DFT results

anatase TiO<sub>2</sub> co-doped with 1 Ba and 2 Ta on Ti sites per 16 formula units, space group P1, fully optimized lattice, most stable atomic arrangement found, axes referred to ideal anatase with a ≤ b | PBEsol on r2SCAN+rVV10 geometries (remark: not checked against measurements) | mean Born effective charge Z*<sub>aa</sub> of Ti 6.06 e | mean Born effective charge Z*<sub>bb</sub> of Ti 6.07 e | average dynamical effective charge of titanium in the c direction 5.19 e | mean Born effective charge Z*<sub>aa</sub> of Ta 7.03 e | mean Born effective charge Z*<sub>bb</sub> of Ta 7.31 e | average dynamical effective charge of tantalum in the c direction 6.69 e
Ga-Zn-O in the amorphous phase (Ga:Zn at. ratio 1:1), Ga atom (with a share of the trapped electrons; neighbours O at 1.82, 1.92 and 1.96 Å; nearest metal Zn at 2.43 Å; 1.38 Å from the defect) at an O vacancy (charge 0; the missing O was bonded to 2 Ga and 1 Zn; nearest metals Ga at 1.4 Å, Zn at 1.8 Å, Ga at 2.1 Å, Ga at 3.3 Å and Zn at 3.3 Å) | LAK on r2SCAN geometries (remark: such values missed their lab check; a learned potential made the glass) | NQCC C_Q for Ga-71 -23.7 MHz | asymmetry parameter η of the electric field gradient tensor 0.50
NiAl(110) slab with Al/Ni termination carrying adsorbed Al(CH<sub>3</sub>CH(CH<sub>2</sub>)CH<sub>3</sub>)3 | rev-vdW-DF2 (remark: some starts fell apart, so it may be short-lived) | ΔZPVE on adsorption -0.02 eV | q<sub>ads</sub> (Bader) -0.26 e | adsorption-induced work function change at a coverage of one adsorbate per 1.64 nm² -0.33 eV | highest harmonic wavenumber of the adsorbate 3004 cm-1
pristine Ru(0001) slab, band of the twist of CH2 bonded to C and three Ru (mixed with the wag of CH2 bonded to C and three Ru; one mode per cell) at the reacting site before the step Et* + H* → C2H6 (earlier: C2H6 dissociates at a bond to H), cell covering 1.0 square nanometres | rev-vdW-DF2 (remark: not checked against measurements) | IR intensity per cell from the dynamic dipole normal to the surface 0.5 km/mol
tetragonal (P42/nmc) ZrO<sub>2</sub> co-doped with Gd on 3.12% and Ga on 3.12% of the cation sites, with compensating vacancies on 1.56% of the O sites, fully relaxed Zr<sub>30</sub>GdGaO<sub>63</sub> supercell, one special quasi-random structure | LDA (remark: not checked against measurements) | smallest pseudocubic lattice constant 5.038 Å | b<sub>pc</sub> (a<sub>pc</sub> ≤ b<sub>pc</sub> ≤ c<sub>pc</sub>) 5.043 Å | longest cell edge in the pseudocubic setting 5.102 Å
Al–N(CH<sub>3</sub>)<sub>3</sub> bond cleavage in Al(N(CH<sub>3</sub>)<sub>3</sub>)* to give Al* + N(CH<sub>3</sub>)<sub>3</sub>* on the Al-terminated (110) surface of Al<sub>3</sub>Ta | optB88-vdW//rev-vdW-DF2 (remark: this method puts whole depositions too far uphill) | reaction energy with each species adsorbed separately -0.47 eV
initially clean W(110) after adsorption of 1.2 F atoms per nm², simulation cell with a 0.85 nm² cross-section parallel to the surface | RPBE//r2SCAN+rVV10 (remark: r2SCAN+rVV10 missed its lab check on level shifts) | electron work function 4.70 eV | ΔΦ relative to the unmodified surface 0.06 eV
interstitial H at the Σ3 (111)[1-10] symmetric tilt grain boundary in CsCl-type RuAl, 6.49 solute atoms/nm² | PBEsol + Landauer transport (remark: the same calculation in r2SCAN missed its lab check on pure metals' clean boundaries; may not be converged) | RA_doped − RA_clean 0.27 fΩ m² | resistance–area product (RA) 1.76 fΩ m² | mean probability of electron backscattering at the interface 71.0 % | area-normalized Landauer conductance 0.4023 ×10¹⁵ S/m²
gas-phase dissociation AlH(tBu) → AlH + tBu | ωB97M-V//ωB97X-D3(BJ) (remark: not checked against measurements) | D_0 1.27 eV
InGaZnO<sub>4</sub> in the amorphous state, O atom (bonded to 1 In, 2 Ga and 1 Zn; 3.89 Å from the defect) at interstitial H (charge -1; as H on metal; nearest metals Ga at 1.8 Å, In at 2.0 Å, Ga at 2.9 Å, In at 2.9 Å and In at 3.0 Å) | r2SCAN (remark: not checked against measurements; a learned potential made the glass; usually not the lowest form at this charge; without the cell's charged background, about 0.2 eV higher per unit of positive charge; with the core hole its sign may differ) | O 1s binding energy shift in the initial-state approximation, relative to the O mean in the pristine film 0.51 eV | O 1s BE shift (initial state only, same atom, defective minus pristine) -0.01 eV
amorphous Si3N4 with 4.3 NH2 and 4.3 NH per nm², reaction N-H* + WOCl4 → N-WOCl3* + HCl, 1.16 nm² cell, gas at 10 Pa | transition-state theory on HSE06-D3(BJ)//r2SCAN+rVV10 (remark: not checked against measurements; its edge-sharing tetrahedra may be unusually reactive; one patch of a glass that a learned potential made; the slab has a lower form) | E<sub>a</sub> for desorption of the gaseous product (Arrhenius, 250 °C) 0.25 eV | decadic logarithm of the rate constant for release of the gaseous product from the surface in s⁻¹ at 250 °C 12.2
amorphous HfO2 with 6.7 OH per nm², reaction O-H* + Ru(tmm)(CO)3 → O-Ru(CO)3(tmm·H)* (Ru(tmm)(CO)3 = tricarbonyl(trimethylenemethane)ruthenium) at a full inhibitor layer of (dimethylamino)trimethylsilane (bound by SiMe3(NMe2) + H* → SiC3H9* + C2H7N; 2.5 per nm²), 1.19 nm² cell, gas at 10 Pa | transition-state theory on r2SCAN+rVV10 (remark: not checked against measurements; from a constrained structure, not a true saddle; one patch of a glass that a learned potential made; with estimated vibrations) | Arrhenius activation energy of the surface reaction starting from the adsorbed state at 250 °C 2.17 eV | log10(A / s⁻¹) for the reaction from the adsorbed state at 250 °C 11.9 | log10(k/s⁻¹) from the adsorbed state at 250 °C -9.0 | log10 of the reverse rate constant in s⁻¹ at 250 °C 3.4 | lg(r<sub>f</sub> / s⁻¹) per site, reverse reaction excluded, T = 250 °C -16.5